Computed values

compound & symmetry & system & measured & functional & remark & result \\
\hline
LiC6 & P6/mmm & B substituting for C, 5.56% B & - & r²SCAN+D3(BJ) & - & density of states within about 0.4 eV of the Fermi level 0.143 states/eV per atom \\
Pb2F2ClBr & P4mm & neutral Pb-on-Br antisite, 24-atom cell, from the pure elements & - & SevenNet-l3i5 (machine-learned potential) & - & formation energy 3.67 eV \\
HfSiO4 & I41/amd & (110) surface, 7.0 Å film & - & r²SCAN & - & ionization potential 8.18 eV \\
(0001)-oriented C40 TaGe2 surface & - & 6.7 Å film & - & AM05 & doubtful: it includes the strain energy of another functional's geometry & surface energy 2.10 J/m² \\
(11-20)-oriented AgInSTe surface & R3m & 4.0 Å film & - & PBEsol & - & mean distance to the nearest neighbour 2.414 Å; distance between the film's outermost nuclei 3.840 Å; shortest distance between two atoms 2.311 Å \\
beta-Si3N4 & - & - & Si3N4 (γ, spinel, Fd-3m): band gap = 5.05 eV & PBE0@PBE & - & calculated smallest direct gap 6.744 eV \\
(010)-oriented Ga2Al3P2As3 surface & Cm & 5.9 Å film & - & PET-OMat-S (machine-learned potential) & - & surface energy 0.75 J/m² \\
TaNbAsP & P3m1 & (11-20) surface, 6.7 Å film & - & PBE & doubtful & density of states within about 0.2 eV of the Fermi level 0.430 states/eV per atom \\
SrHfSb6 & P4/mmm & - & - & PBEsol & - & volume 26.1 Å³ per atom \\
HfZr2TiN4 (hafnium zirconium titanium nitride) & Pmm2 & - & - & PBE & - & lattice constant a 3.186 Å; lattice constant b 4.514 Å; lattice constant c 6.375 Å \\
AuNiO2 & P-4m2 & - & - & PBEsol & - & density of states within about 0.4 eV of the Fermi level 0.615 states/eV per atom \\
CaSeO4 & I4_1/a & Ca-site Cd, 1 in 4 & - & revPBE+D3(BJ) & - & calculated widest gap near the Fermi level 2.889 eV; calculated gap between filled and empty levels 2.889 eV \\